DFT results

* elementary step MoCl₅* → MoCl₄* + Cl* on Cl-covered Mo(321) with 7.2 preadsorbed Cl atoms per nm², lateral cell area: 1.11 nm²: harmonic transition-state theory on optB88-vdW//rev-vdW-DF2 (remark: the same calculation in rev-vdW-DF2 missed its lab check on clean surfaces' barriers; the layer rearranges into a higher form than its reference, and a lower one may exist; the barrier may be too high, as the path starts above the reactants' lowest state; no saddle was found on the path) log10 of the forward rate constant in s⁻¹ (200 °C) 9.2, log10 of the forward rate constant in s⁻¹ (300 °C) 9.9, log10 of the forward rate constant in s⁻¹ (400 °C) 10.4
* zinc blende AlN with Li on 12.5% of the cation sites and Ta on 12.5% of the cation sites, stress-free, one quasi-random Al36Li6Ta6N48 cell: HSE06 on r2SCAN+rVV10 geometries (remark: not checked against measurements) highest filled level relative to the wurtzite phase's (aligned at the anions) -0.53 eV, lowest empty level relative to the wurtzite phase's (aligned at the anions) 0.22 eV
* low-density amorphous InGaZnO₄ (5.53 g/cm³), Ga atom (bonded to 4 O; 3.54 Å from the defect) at an O vacancy with one H 2.6 Å away (charge -1; as H on metal; the missing O was bonded to 2 In and 1 Zn; the metals nearest to the vacant site are In at 1.5 Å, In at 1.9 Å, Zn at 3.3 Å, Zn at 3.4 Å and Zn at 3.5 Å): r2SCAN (remark: such values missed their lab check; a learned potential made the glass; the structure isn't a minimum in HSE06; metals trap two of the electrons, and in HSE06 such forms are almost never as stable as charge +1) quadrupole coupling C_Q of ⁷¹Ga 13.8 MHz, field-gradient asymmetry η 0.84
* reaction Ir(MeCp)(cod)(g) + 9/2 CH3CH(CH3)OH(g) → Ir(s) + 9/2 CH3C(CH2)OH(g) + 7 C2H4(g), cod: 1,5-cyclooctadiene: ωB97M(2) with measured sublimation enthalpies (remark: the same calculation in ωB97M-V missed its lab check) reaction enthalpy at 298 K 8.02 eV
* θ-Al₂O₃, Hf_Al–Si_Al, charge +1, spin 1/2, on the Al site with 4 O at a mean 1.77 Å and the Al site with 6 O at a mean 1.93 Å, about Cs symmetry, nucleus: O with 2 Al at 1.76 to 1.81 Å and 1 Hf at 2.04 Å, 2.04 Å from the atom with the most spin, mean of 2 alike: HSE06 (remark: this charge is never the stable one) isotropic ¹⁷O hyperfine coupling a -27.4 MHz, axial ¹⁷O hyperfine coupling b (A∥ = a + 2b) -8.23 MHz, quadrupole coupling eQVzz/h of ¹⁷O -1.38 MHz, field-gradient asymmetry η 0.37, net spin on the atom (in its Voronoi cell) 0.077 electrons, net s spin on the atom (in its PAW sphere) 0.003 electrons
* otherwise H-passivated Si(001)-(2×1) surface, band of the Si-Cl stretch of Cl bonded to Si (mixed with the motion of the slab's own bonds; rock of SiH3 bonded to Si; one mode per cell) at the reacting site after the step SiH3Cl(g) → SiH3* + Cl* (at the two atoms of one dimer (bare Si and bare Si)), A_cell = 2.4 nm²: rev-vdW-DF2 (remark: the product may have lower forms) harmonic wavenumber 480 cm-1
* PH adsorbed on Mo/Si-terminated tetragonal MoSi2(110): RPBE//rev-vdW-DF2 (remark: the same calculation in rev-vdW-DF2 missed its lab check) formation energy (against PH3(g) and H2(g)) -0.78 eV
* ordered Hf₀.₅Zr₀.₅O₂ [Pc], Al_Zr–La_Zr, polar orthorhombic phase, Hf and Zr in alternate (001) planes, charge -2, atom: O with 2 Hf at 2.02 to 2.18 Å and 1 Zr at 2.05 Å, 2.9 Å from the defect: r2SCAN ΔSCF (remark: such values missed their lab check) core-level O 1s binding-energy shift (relative to the same site in the perfect crystal) -1.06 eV, core-level O 1s binding-energy shift (relative to the mean over O's sites in the perfect crystal) -0.85 eV, initial-state part of the O 1s shift (relative to the same site in the perfect crystal) -1.06 eV, final-state (screening) part of the O 1s shift (relative to the same site in the perfect crystal) 0.00 eV